DFT results

## a shorted capacitor of wurtzite AlN (0001) between Ru(0001) electrodes, 8 cation planes thick, hcp Ru strained to fit the film, abrupt single-domain model, with 1/3 N added for each outermost cation at its top interface, polarized away from the top interface
LDA on r²SCAN+rVV10 geometries results
remark: not checked against measurements; includes any change in the interface's reconstruction
energy change from the stoichiometric interface (relative to N2 at 0 K, uncorrected): 0.16 eV per N added

## HfZrO4 (hafnium zirconium oxide) (Pc, #7), nearest-neighbor La_{Hf}–W_{Hf} pair, polar orthorhombic phase, Hf and Zr in alternate (001) planes, charge -2, spin 3/2, about C1 symmetry, nucleus: La with 8 O at 2.23 to 3.00 Å, part of the defect, 3.44 Å from the atom with the most spin
r²SCAN on HSE06 geometries results
net spin on the atom (in its Voronoi cell): 0.008 electrons

## Cl diffusion within the Σ5 symmetric tilt grain boundary with (310) boundary plane and [001] tilt axis in fcc Cu
r²SCAN results
remark: this method missed its lab check
energy of the substitutional Cl above the most stable state of Cl there: 0.07 eV
energy of the pair of substitutional Cl and a vacancy on Cu sites above the most stable state of Cl there: 0.00 eV
energy of the Cl interstitial or interstitialcy above the most stable state of Cl there: 0.38 eV

## Mo(110)/wz-Zn0.67Mg0.33O(0001)/Mo(110) heterostructure under short-circuit conditions, 8 cation planes thick, ordered alloy with zigzag chains of the rarer cation, bcc Mo strained to fit the film, single domain, at the interface that the polarization points away from
r²SCAN+rVV10 results
remark: not checked against measurements; the electrode is strained by up to 5.3%; an interface reacted
areal density of contacts from the film's O to the electrode's Mo: 23.3 per nm²
shortest length of contacts from the film's O to the electrode's Mo: 2.07 Å
mean length of contacts from the film's O to the electrode's Mo: 2.21 Å
areal density of contacts from the film's Zn to the electrode's Mo: 18.4 per nm²
shortest length of contacts from the film's Zn to the electrode's Mo: 2.68 Å
mean length of contacts from the film's Zn to the electrode's Mo: 3.01 Å

## amorphous gallium-zinc oxide (1:2 Ga:Zn), O atom (bonded to 1 Ga and 3 Zn at 1.86 to 2.05 Å), defect-free, quenched sample 6
LAK on r²SCAN geometries results
remark: such values missed their lab check; a learned potential made the glass
quadrupole coupling C_Q of ¹⁷O: -2.99 MHz

## short-circuited capacitor of tetragonal P4mm KNbO3(001) with Co-terminated CoAl(001) electrodes, 16 cation planes thick, ending in NbO2 below and KO above, CsCl-type CoAl strained to fit the film, abrupt single-domain model, polarized toward the top interface, reached by spontaneous reversal from the opposite polarity
RPBE on r²SCAN+rVV10 geometries results
remark: not checked against measurements; sensitive to the k-mesh; carriers spilled into the film in r2SCAN+rVV10, so barriers and fields reflect a pinned band edge, not the interface
out-of-plane electric field in the film (negative if it opposes the polarization): -1.7 MV/cm

## tetragonal Hf0.5Zr0.5O2:Al,Mo (P42/nmc, 12.5% Al and 6.25% Mo relative to all cations), stress-free, one quasi-random Hf13Zr13Al4Mo2O64 cell
r²SCAN results
remark: the same calculation in r2SCAN+rVV10 missed its lab check; the tetragonal cell is distorted, and is tetragonal only on average
mean static permittivity (at fixed strain): 29.9
lowest principal static permittivity (at fixed strain): 18.5
middle principal static permittivity (at fixed strain): 31.7
highest principal static permittivity (at fixed strain): 39.7

## β-Si3N4(0001) termination carrying 6.0 NH2 + 6.0 NH per nm², N atom (in C2H10N3Si; bonded to H, N and Si) of the adsorbed product of the step N-SiH(NMe2)2* + N2H4 → N-SiH(NMe2)(NHNH2)* + HNMe2 (earlier: SiH(NMe2)3 binds at N-H and loses NMe2 as HNMe2), coverage 0.67 per nm²
PBEsol ΔSCF on r²SCAN+rVV10 geometries results
remark: its lab check passed, but had no case like this; the product may have lower forms
core-level N 1s binding energy (from the vacuum level of the adsorbate-free surface, calibrated to one measured line): 403.27 eV
core-level N 1s binding-energy shift (relative to the substrate's own line): 2.72 eV

## α-cristobalite SiO2(101) surface with 4.9 single silanol groups per nm², O atom (in C4H12NOSi; bonded to H and Si; accepting an H bond from O, donating an H bond to O) of the adsorbed product of the step O-SiH2(NHtBu)* + OH → O-SiH(NHtBu)(OH)* + H (earlier: SiH2(NHtBu)2 binds at O-H and loses NHtBu as tBuNH2), coverage 0.61 per nm²
PBEsol ΔSCF on r²SCAN+rVV10 geometries results
remark: its lab check passed, but had no case like this; the product may have lower forms
core-level O 1s binding energy (from the vacuum level of the adsorbate-free surface, calibrated to one measured line): 537.99 eV
core-level O 1s binding-energy shift (relative to the substrate's own line): 0.05 eV

## amorphous phase of In-Ga-Zn-O with 3:1:2 cation stoichiometry, In atom (bonded to 5 O; 2.76 Å from the defect) at interstitial H (charge -1; as a hydroxyl; nearest metals Zn at 2.6 Å, In at 2.8 Å, Ga at 2.8 Å, In at 2.8 Å and Zn at 2.9 Å)
HSE06 on r²SCAN geometries results
remark: such values missed their lab check, which had only other elements; a learned potential made the glass; it may ionize in a larger cell; metals trap two of the electrons, and in HSE06 such forms are almost never as stable as charge +1
quadrupole coupling C_Q of ¹¹⁵In: -131 MHz

## Ti substituting for Si at the coincidence interface of tetragonal WSi2(110) with Ti-terminated TiN(111), one solute atom per 0.71 nm², matched at 4:9 surface cells, rotated by 0.2°, TiN strained by 1.2% and 0.4%
r²SCAN results
remark: not checked against measurements; an idealized interface, with no sites tried inside the TiN; the conductor would break within itself first
free-surface segregation energy from a substitutional site in bulk WSi2 (negative if bound) (solute on the WSi2 fracture surface): -1.76 eV

## interstitial fluorine in amorphous gallium zinc oxide (Ga:Zn = 2:1), charge -1, as a fluoride ion, with F bonded to Ga at 1.89 Å, Zn at 2.16 Å
r²SCAN results
remark: a learned potential made the glass
highest harmonic wavenumber of the defect's atoms, with the host held: 432 cm-1
Bader charge of that F: -0.80 e

## SiGe (F-43m) with Mn on 1.56% of the Ge sites (3.7×10²⁰ cm⁻³), ordered alloy, periodic array of neutral dopants, at the undoped r2SCAN lattice, no spin-orbit coupling
LAK on r²SCAN geometries results
remark: not checked against measurements; its carriers are neither clearly free nor bound
magnetic moment per dopant: 3 μB
magnetic moment on Mn: 3.58 μB
magnetic moment on Mn's neighbors: -0.34 μB

## amorphous phase of In-Ga-Zn-O with 2:3:1 cation stoichiometry, O atom (bonded to 1 In and 2 Ga; 3.36 Å from the defect) at an O vacancy (charge +2; the missing O was bonded to 2 In, 1 Ga and 1 Zn; nearest metals In at 2.3 Å, In at 2.6 Å, Zn at 2.7 Å, Ga at 2.7 Å and In at 3.4 Å)
LAK on r²SCAN geometries results
remark: such values missed their lab check; a learned potential made the glass
quadrupole coupling C_Q of ¹⁷O: 5.45 MHz

## hydroxyl-terminated monoclinic HfO2(-111) with 2.3 terminal and 2.3 bridged OH per nm², band of the O-H stretch of OH bonded to Hf (one mode per cell) at the reacting site before the step O-H* + Si2Cl6 → O-Si(SiCl3)Cl2* + HCl (SiCl3 = trichlorosilyl), 1.3 nm² cell
r²SCAN+rVV10 results
remark: such values missed their lab check in r2SCAN+rVV10
harmonic wavenumber: 3809 cm-1
anharmonic wavenumber (Morse estimate): 3623 cm-1
harmonic wavenumber with D in place of H: 2772 cm-1

## bare hexagonal La2O3(0001), ordered monolayer of the amine C8H19N (R-NH2 → RNH2*, R = octyl), 3.74 molecules per nm², 2 per cell
optB88-vdW on rev-vdW-DF2 geometries results
remark: not checked against measurements
reaction energy per molecule (from the uncoated surface and the gas, negative if favourable): -1.62 eV

## wurtzite AlN (P63mc, #186), nearest-neighbor Ga_{Al}–Zr_{Al} pair, charge 0, spin 1/2, about Cs symmetry, nucleus: Al with 4 N at 1.85 to 1.90 Å, 3.25 Å from the atom with the most spin, mean of 2 alike
HSE results
quadrupole coupling eQVzz/h of ²⁷Al: 2.37 MHz
field-gradient asymmetry η: 0.78
net spin on the atom (in its Voronoi cell): 0.009 electrons
net s spin on the atom (in its PAW sphere): 0.001 electrons
net p spin on the atom (in its PAW sphere): 0.001 electrons
net d spin on the atom (in its PAW sphere): 0.001 electrons

## Hacac adsorbed on Ir(100), Hacac: acetylacetone (enol)
detailed balance with unit sticking on rev-vdW-DF2 results
remark: this method missed its lab check on binding energies
log10 of the desorption rate constant in s⁻¹ (200 °C): -3.6
log10 of the desorption rate constant in s⁻¹ (300 °C): 0.5
log10 of the desorption rate constant in s⁻¹ (400 °C): 3.4

## wurtzite-structure AlN containing 8.33 at.% strontium and 8.33 at.% tin relative to total cations, stress-free, one quasi-random Al40Sr4Sn4N48 cell, uniform polarization reversal through the layered hexagonal structure
HSE06 on r²SCAN+rVV10 geometries results
remark: not checked against measurements
switching barrier: 304.9 meV per formula unit

## fluorinated MgO(111), with 13.1 bridging F per nm², recoil ejection of MgF3 from the surface, kick along the outward normal to the group MgF3 as a whole with ligands that it shared with its neighbours, which has 3 Mg-O and 6 F-Mg bonds to the surface and whose Mg lies 0.96 Å below the highest atom, 0.91 nm² cell at 0 K, one trajectory after a recoil of 19.11 eV
r²SCAN molecular dynamics results
rise of the MgF3 (at 8.02 fs): 0.530 Å
rise of the MgF3 (at 16.02 fs): 1.00 Å
rise of the MgF3 (at 25.92 fs): 1.52 Å
rise of the MgF3 (at 36.05 fs): 2.00 Å
rise of the MgF3 (at 47.77 fs): 2.51 Å
rise of the MgF3 (at 61.13 fs): 3.04 Å

## the reaction PF* → F* + P* on Ni/Si-terminated NiSi(010) (axes b < a < c)
harmonic transition-state theory on r²SCAN+rVV10//rev-vdW-DF2 results
remark: the same calculation in rev-vdW-DF2 missed its lab check on barriers
log10 of the forward rate constant in s⁻¹ (200 °C): 3.3
log10 of the forward rate constant in s⁻¹ (300 °C): 4.9
log10 of the forward rate constant in s⁻¹ (400 °C): 6.1
log10 of the backward rate constant in s⁻¹ (300 °C, per site at unit coverages): -8.3

## H/Ge(100)-(2×1) at 1 ML coverage (one H on each dimerized Ge), band of the symmetric N-C stretch of CH3 bonded to N (one mode per cell) at the reacting site after the step Ge-H* + SiMe3(NMe2) → Ge-NMe2* + SiHMe3, 1.3 nm² cell
r²SCAN+rVV10 results
remark: the product may have lower forms
harmonic wavenumber: 951 cm-1
harmonic wavenumber with D in place of H: 825 cm-1

## an S vacancy with added O near the interface of amorphous HfO2 on monolayer WS2, 1.5 Å into the monolayer WS2 from interface 1
HSE06+D3(BJ) results
remark: one site in one model; not checked against measurements
binding energy (positive if bound) relative to a free O atom (charge 0 before and after): 7.17 eV
binding energy (positive if bound) relative to a free O atom (Fermi level at the VBM of monolayer WS2): 7.17 eV
binding energy (positive if bound) relative to a free O atom (Fermi level at mid-gap of monolayer WS2): 7.17 eV
binding energy (positive if bound) relative to a free O atom (Fermi level at the CBM of monolayer WS2): 6.63 eV

## reaction SiH2I2* → SiH2I* + I* on Si-terminated PtSi(011) (axes b < a < c) precovered with 15.8 Si per nm², 1.58 nm² cell
harmonic transition-state theory on optB88-vdW//rev-vdW-DF2 results
remark: the same calculation in rev-vdW-DF2 missed its lab check on clean surfaces' barriers; the search may have missed a lower arrangement of the layer
log10 of the forward rate constant in s⁻¹ (200 °C): 9.1
log10 of the forward rate constant in s⁻¹ (300 °C): 9.6
log10 of the forward rate constant in s⁻¹ (400 °C): 10.0
log10 of the reaction probability per collision from the gas (300 °C): -1.1